DFT results

When Al$_5$Cu (space group P4/mmm) is calculated with SCAN+rVV10, the density of states within about 0.4 eV of the Fermi level is 0.339 states/eV per atom. When Ag$_2$MnS$_4$Si (space group I$\bar{4}$2m) is calculated with SevenNet-0 (machine-learned potential), the shear modulus (Hill average) is 10.95 GPa, the Young's modulus (Hill average) is 30.62 GPa, the elastic constant C11 is 56.27 GPa, the elastic constant C12 is 43.21 GPa, the elastic constant C13 is 45.59 GPa and the elastic constant C33 is 75.15 GPa. When the AsGa$_5$NP$_3$(11$\bar{2}$0) surface (space group R3m) (film thickness 5.6 Å) is calculated with HSE06, the calculated smallest direct gap is 1.228 eV. We ran PBEsol on zinc metasilicate (space group R3m) and found that its formation energy is -2.05 eV/atom. Experiment gives ZnSiO3 (phase not stated) a formation enthalpy of -1260 kJ/mol (298 K). When the Co$_2$Nb$_2$Rh(100) surface (space group P4/mbm) (film thickness 13.5 Å) is calculated with BEEF-vdW (remark: doubtful: it includes the strain energy of another functional's geometry), the surface energy is 2.67 J/m2. We ran r2SCAN on Bi$_2$SbTe$_4$ (space group Imma) and found that its density of states within about 0.4 eV of the Fermi level is 0.363 states/eV per atom and its energy of mixing from Bi3Te4 and Sb3Te4 in the Cmmm structure is -2.732 meV/atom. We ran MACE-MPA-0 (machine-learned potential) on B$_5$C$_3$Hf$_8$ (space group I4/mmm) and found that its shear modulus (Hill average) is 114.3 GPa, its Young's modulus (Hill average) is 286.7 GPa, its highest zone-centre vibration of the computed cell is 532.4 cm⁻¹, its energy of mixing from HfC and HfB in the Fm-3m structure is 45.42 meV/atom, its Poisson's ratio (Hill average) is 0.254 and its longitudinal speed of sound in a polycrystal is 5.488 km/s. When TaFeAs (space group P-62m) is calculated with HSE06 (remark: doubtful: the cell isn't fully relaxed), the volume is 14.6 Å³/atom. We ran r2SCAN+rVV10 on a neutral S vacancy (site 6 of 7) in Hf3TiS7Se (space group Cm) (36-atom cell) and found that its net spin moment of the cell is 2 μB and its largest spin moment on one atom is 0.593 μB. We ran r2SCAN50 on S-site As (As$_\text{S}$) (site 1 of 4) in CoGeLi$_2$S$_4$ (space group Pc) (substitution level 1/16) and found that its calculated widest gap near the Fermi level is 4.176 eV, its calculated gap between filled and empty levels is 4.176 eV, its net spin moment of the cell is 13 μB and its largest spin moment on one atom is 2.750 μB. When the (11-20) surface of La2ZnVO6 (space group R-3) (5.6 Å film) is calculated with HSE06, the surface energy is 0.73 J/m2. When In-site Ti (Ti$_\text{In}$) (site 2 of 2) in In$_3$Te$_4$ (space group R$\bar{3}$m) (substitution level 1/12) is calculated with r2SCAN+D3(BJ), the lattice constant a is 4.270 Å, the lattice constant c is 40.70 Å, the mean distance from the doped site to its 6 nearest neighbours is 2.848 Å and the change in volume per atom is -1.023 %. We ran PBEsol on Mn-site Fe (Fe$_\text{Mn}$) in sodium manganese trichloride (space group R$\bar{3}$) (substitution level 1/6) and found that its lattice constant a is 6.502 Å, its lattice constant c is 18.47 Å, its mean distance from the doped site to its 6 nearest neighbours is 2.458 Å and its change in volume per atom is -0.723 %. We ran PBEsol on Al substituting for B in CaYB2O6 (space group R-3) (1 in 8) and found that its density of states within about 0.4 eV of the Fermi level is 0.530 states/eV per atom. We ran optB88-vdW on Ni-site Co (Co$_\text{Ni}$) (site 2 of 3) in Ba$_6$Ni$_5$O$_{15}$ (space group R32) (substitution level 1/5) and found that its net spin moment of the cell is 3 μB and its largest spin moment on one atom is 1.620 μB. We ran HSE12s on a sheet of NbMo4SSe9 (space group Cm) (1 layer) and found that its calculated band gap is 0.00 eV. When vanadium-site Ti (Ti$_\text{V}$) (8-fold site) in Ag$_2$V$_3$ (space group I4/mmm) (substitution level 1/15) is calculated with r2SCAN+rVV10, the substitution energy is 0.38 eV. When the (001) surface of Ni8Al (space group I4/mmm) (3.5 Å film) is calculated with HSE06 (remark: doubtful: the cells may be in different spin or electronic states, so their differences needn't come from the stated change), the density of states within about 0.2 eV of the Fermi level is 0.222 states/eV per atom, the spin polarisation near the Fermi level is -9.65 % and the largest spin moment on one atom is 0.973 μB. When Fe-site Nb (Nb$_\text{Fe}$) in CuAl2-type iron distannide (25% Nb doping) is calculated with HSE12s (remark: not the ground state), the density of states within about 0.4 eV of the Fermi level is 0.427 states/eV per atom, the spin polarisation near the Fermi level is 2.94 %, the net spin moment of the cell is 8.156 μB and the largest spin moment on one atom is 3.433 μB. We ran vdW-DF-cx on tantalum disulphide (space group R$\bar{3}$m) and found that its density of states within about 0.4 eV of the Fermi level is 0.448 states/eV per atom. We ran PET-OMat-S (machine-learned potential) on a neutral Ca vacancy in Ca3Y3AgS8 (space group R-3m) (30-atom cell, from the pure elements) and found that its formation energy is 3.97 eV. We ran WC on Ag$_{18}$Ca$_9$Cd$_2$Ga$_{16}$ (space group I4mm) (close dopant pair) (remark: doubtful: it includes the strain energy of another functional's geometry) and found that its interaction energy of the pair (negative for attraction) is -0.050 eV. We ran r2SCAN on AuPdZr$_4$ (space group P4/mmm) and found that its lattice constant a is 3.317 Å and its lattice constant c is 11.22 Å. We ran WC on the AsBa$_4$Br$_5$(100) surface (space group Immm) (film thickness 9.7 Å) and found that its ionization potential is 3.24 eV. We ran r2SCAN+D3(BJ)-ATM on C$_6$GeSi$_5$ (space group Cm) and found that its density of states within about 0.4 eV of the Fermi level is 0.072 states/eV per atom. We ran PBEsol on Np-site La (La$_\text{Np}$) in NpSb$_2$Y (space group P4/mmm) (substitution level 1/8) and found that its lattice constant a is 4.343 Å, its lattice constant c is 6.124 Å, its mean distance from the doped site to its 6 nearest neighbours is 3.133 Å and its change in volume per atom is 1.195 %. We ran r2SCAN on neutral Sc on the Zr site (Sc$_\text{Zr}$) in SScZr (space group P4/nmm) (24-atom host supercell, chemical potentials taken from the elemental phases) and found that its formation energy is -0.29 eV. We ran HSE12s on the AsCuMg(11$\bar{2}$0) surface (space group P3m1) (film thickness 4.1 Å) and found that its calculated band gap is 1.27 eV. We ran r2SCAN+rVV10 on the (11-20) surface of MgCdZn2Te4 (space group P3m1) (4.4 Å film) and found that its ionization potential is 5.97 eV. When neutral vanadium on the Cr site (next to 2 Cr and 6 V) in Cr$_5$V$_3$ (space group Im$\bar{3}$m) (supercell of 32 atoms, under chromium-rich conditions) is calculated with vdW-DF2 (remark: doubtful: it includes the strain energy of another functional's geometry), the formation energy is 0.14 eV. When Sb-site S (S$_\text{Sb}$) (site 3 of 3) in Al$_5$As$_3$InSb$_3$ (space group P3m1) (substitution level 1/9) is calculated with rMS-RPBEl, the substitution energy is -0.16 eV. We ran LDA on Ir$_6$La$_2$Zn (space group P$\bar{3}$m1) (remark: doubtful: it includes the strain energy of another functional's geometry) and found that its formation energy is -0.26 eV/atom.